Calculated properties

| compound | space group | functional | ρλ along the worst axis [×10⁻¹⁶ Ω m²] |
|---|---|---|---|
| Rh4WZn3 | P4/mmm | DFT-r2SCAN | 23.7 |